First-principles data

PBEsol run on PtCo, slab cut parallel to the (001) plane, roughly 9 Å in thickness, a {311} face of the cubic parent, outermost platinum substituted with palladium finished: mean distance to the nearest neighbour = 2.513 Å, height between the outermost atoms = 7.378 Å, distance from a replaced site to the nearest atom of the rest of the film = 2.525 Å
SevenNet-l3i5+D3(BJ) (machine-learned potential) run on AlPS4 [P222, no. 16], substitutional bromine impurity at the sulfur site (site 2 of 2), substituted fraction x = 1/16 finished: substitution energy = 0.16 eV
PBE run on Sc2InN3 [P-3m1], C substituting for N (next to 3 In and 3 Sc), 1 in 12 finished: substitution energy = 3.24 eV
r²SCAN run on CuBaO2 [Cmcm, no. 63], (001) surface plane, thickness t = 6.0 Å finished: computed band gap = 0.00 eV
HSE06 run on Ni2Rb3KO4 [Amm2, no. 38] finished: largest spin moment on one atom = 1.414 μB
r²SCAN run on NbTaAsP [Imm2, no. 44], (010) surface plane, thickness t = 8.5 Å finished: surface energy = 2.70 J/m2
PBE0@PBE run on La2GeBr2 [R-3m, no. 166], 2D sheet, 1L finished: electron affinity = 3.76 eV
SevenNet-l3i5 (machine-learned potential) run on Hf4CN [Cmmm], (010) surface, 7.6 Å film finished: surface energy = 1.16 J/m2
SevenNet-0 (machine-learned potential) run on MoTiC [I-4m2, no. 119], (100) surface plane, thickness t = 6.3 Å finished: surface energy = 2.09 J/m2
r²SCAN run on ordered Sb2Se1.5Te1.5, substitutional sulfur impurity at the tellurium site (site 3 of 3) in a sheet, substituted fraction x = 1/6 (remark: doubtful) finished: ionization energy = 5.28 eV
PET-MAD-S 1.6 (machine-learned potential) run on SnHf [R-3m, no. 166], (11-20) surface plane, thickness t = 9.6 Å finished: surface energy = 1.33 J/m2
HSE06@PBE run on ordered WSe1.5S0.5 [Cm, no. 8], 2D sheet, 1L finished: computed band gap = 2.08 eV
r²SCAN run on ordered Mg0.5Zn0.5O [P3m1, no. 156], substitutional manganese impurity at the zinc site (site 3 of 3), doped with 11.1% manganese finished: net spin moment of the cell = 5 μB, largest spin moment on one atom = 3.959 μB
LAK run on AlMoNbC [P-6m2, no. 187] finished: density of states within about 0.4 eV of the Fermi level = 0.443 states/eV per atom
PBEsol run on CoIrGeSi [P21, no. 4] (remark: without LO-TO splitting) finished: top optical phonon = 390 cm-1
PBE0@PBE run on NaKTe [Pnma, no. 62], (001) surface plane, thickness t = 9.4 Å finished: computed band gap = 3.17 eV
r²SCAN+D3(BJ) run on bcc Hg, (001) surface plane, thickness t = 5.7 Å finished: ionization energy = 5.53 eV
MACE-MPA-0 (machine-learned potential) run on LuRuB4 [Pbam] finished: energy of formation = -0.66 eV/atom
PET-OMat-S (machine-learned potential) run on InGaN2 [Cm], (010) surface, 5.0 Å film finished: surface energy = 1.40 J/m2
r²SCAN run on Al2GaInSb4 [Cm, no. 8], (010) surface plane, thickness t = 8.8 Å finished: ionization energy = 4.95 eV
LDA run on ordered Sc0.8In0.2N [C2/m, no. 12], (100) surface plane, thickness t = 18.4 Å finished: work function = 3.74 eV
PET-MAD-S 1.6 (machine-learned potential) run on rock-salt AgCl [Fm-3m, no. 225], (110) surface plane, thickness t = 11.9 Å finished: surface energy = 0.39 J/m2
PBE run on zinc-blende InP [F-43m], (110) surface, 12.6 Å film finished: surface energy = 0.59 J/m2; vs lab value: surface energy 0.86 J/m² (single crystal, (110) face, indentation bend fracture)
PBE+D3 run on ZnCd2Se2Te [P1, no. 1] finished: computed band gap = 0.65 eV